formula, system, functional, remark, result
3-atom Zn cluster on Ru(0001) covered by a full monolayer of H in fcc hollow sites, "most stable structure located, not reacted with the substrate", RPBE, the same calculation in r2SCAN+rVV10 missed its lab check, energy per atom relative to the bulk metal 0.47 eV; binding energy per atom against free atoms (positive if bound) 0.27 eV
"a 3-atom Ir cluster on Si(100)-(2×1), with one Cl on each dimer atom", "lowest form found, including any reaction with the surface", r2SCAN+rVV10, "this method missed its lab check; may include a change of the surface itself; an atom lies within the surface; the lowest form lies wholly beneath the top layer; it reacts with the surface, and a lower structure may well be missing", energy per atom relative to the bulk metal 0.77 eV
Rh_3/m-HfO₂(1̄11) with 2.3 terminal OH/nm² and 2.3 bridging OH/nm², "most stable structure located, not reacted with the substrate", rev-vdW-DF2, the same calculation in r2SCAN+rVV10 missed its lab check; rests on an intact structure that is metastable against reacting with the surface, energy per atom relative to the bulk metal 2.70 eV; binding energy per atom against free atoms (positive if bound) 3.41 eV
cluster of 2 Rh atoms on the bare monoclinic ZrO₂(1̄11) surface, "most stable structure located, not reacted with the substrate", rev-vdW-DF2, the same calculation in r2SCAN+rVV10 missed its lab check, energy per atom relative to the bulk metal 2.44 eV; binding energy per atom against free atoms (positive if bound) 3.67 eV